[MACE-MPA-0 (machine-learned potential)] Cs4Cd2SeS3 in Cm, monoclinic: Voigt–Reuss–Hill shear modulus = 6.33 GPa, polycrystalline Young's modulus (Hill) = 17.11 GPa, ω_max(Γ) of the simulation cell = 245.4 1/cm, mixing enthalpy with respect to Ibam Cs2CdS2 and Ibam Cs2CdSe2 = -1.115 meV atom⁻¹, Poisson's ratio νH in the Hill approximation = 0.352, polycrystalline longitudinal sound velocity = 2.573 km/s
[r²SCAN] CdPt3O6 in Cmmm, orthorhombic: Voigt–Reuss–Hill shear modulus = 75.51 GPa, polycrystalline Young's modulus (Hill) = 203.2 GPa, Poisson's ratio νH in the Hill approximation = 0.346, polycrystalline longitudinal sound velocity = 5.362 km/s, polycrystalline shear wave velocity = 2.604 km/s